First-principles data

Task: estimate the r2SCAN result for rocksalt tantalum monocarbide in Fm-3m, no. 225 (remark: not checked against measurements).
Answer: fraction of the Fermi surface area on open sheets 89 % and closed electron pocket share of the Fermi surface area 11 %

Task: estimate the r2SCAN result for LuOs2Si2 in I4/mmm, no. 139 (remark: not checked against measurements).
Answer: closed hole pocket share of the Fermi surface area 79 % and fraction of the Fermi surface area on open sheets 21 %

Q: What does r2SCAN give for Pd2Si in P-62m (remark: not checked against measurements)?
A: The closed electron pocket share of the Fermi surface area is 39 %, the fraction of the Fermi surface area on open sheets is 47 % and the closed hole pocket share of the Fermi surface area is 15 %.

Q: What does r2SCAN give for eta2-CuAl (remark: not checked against measurements)?
A: The fraction of the Fermi surface area on open sheets is 72 % and the closed hole pocket share of the Fermi surface area is 29 %.

Q: What does r2SCAN give for Li2PtGa in F-43m, no. 216 (remark: not checked against measurements)?
A: The fraction of the Fermi surface area on open sheets is 80 % and the closed hole pocket share of the Fermi surface area is 20 %.

Q: What does r2SCAN give for AuCu3-type YIn3 (remark: not checked against measurements)?
A: The fraction of the Fermi surface area on open sheets is 79 % and the closed electron pocket share of the Fermi surface area is 21 %.

Q: What does r2SCAN give for Heusler Rh2CuSn in Fm-3m, no. 225 (remark: not checked against measurements)?
A: The closed hole pocket share of the Fermi surface area is 100 %.

Q: What does r2SCAN give for A15 Mo3Ge (remark: not checked against measurements)?
A: The fraction of the Fermi surface area on open sheets is 75 %, the closed hole pocket share of the Fermi surface area is 18 % and the closed electron pocket share of the Fermi surface area is 6 %.

Q: What does r2SCAN give for Ta in Im-3m (remark: not checked against measurements)?
A: The fraction of the Fermi surface area on open sheets is 48 % and the closed hole pocket share of the Fermi surface area is 52 %.

Q: What does r2SCAN give for V2B3 in Cmcm, no. 63 (remark: not checked against measurements)?
A: The fraction of the Fermi surface area on open sheets is 93 %, the closed hole pocket share of the Fermi surface area is 4 % and the closed electron pocket share of the Fermi surface area is 3 %.

Q: What does r2SCAN give for LuRu in Pm-3m, no. 221 (remark: not checked against measurements)?
A: The fraction of the Fermi surface area on open sheets is 58 % and the closed hole pocket share of the Fermi surface area is 42 %.

Task: estimate the r2SCAN result for δ-Ni2Al3 (remark: not checked against measurements).
Answer: fraction of the Fermi surface area on open sheets 79 %, closed hole pocket share of the Fermi surface area 19 % and closed electron pocket share of the Fermi surface area 2 %

Task: estimate the r2SCAN result for tetragonal diplatinum silicide (remark: not checked against measurements).
Answer: fraction of the Fermi surface area on open sheets 52 %, closed hole pocket share of the Fermi surface area 46 % and closed electron pocket share of the Fermi surface area 3 %

Q: What does r2SCAN give for L12 Al3Lu (remark: not checked against measurements)?
A: The fraction of the Fermi surface area on open sheets is 65 % and the closed electron pocket share of the Fermi surface area is 34 %.

Task: estimate the r2SCAN result for NaTl-type LiZn (remark: not checked against measurements).
Answer: fraction of the Fermi surface area on open sheets 87 % and closed hole pocket share of the Fermi surface area 13 %

Task: estimate the r2SCAN result for aluminum in Fm-3m, no. 225 (remark: not checked against measurements).
Answer: closed hole pocket share of the Fermi surface area 87 % and closed electron pocket share of the Fermi surface area 13 %

Q: What does r2SCAN give for C54 titanium digermanide in Fddd, no. 70 (cell axes in order of increasing length a, b, c) (remark: not checked against measurements)?
A: The fraction of the Fermi surface area on open sheets is 47 %, the closed electron pocket share of the Fermi surface area is 37 % and the closed hole pocket share of the Fermi surface area is 16 %.

Q: What does r2SCAN give for theta-CuAl2 in I4/mcm (remark: not checked against measurements)?
A: The fraction of the Fermi surface area on open sheets is 91 %, the closed electron pocket share of the Fermi surface area is 5 % and the closed hole pocket share of the Fermi surface area is 4 %.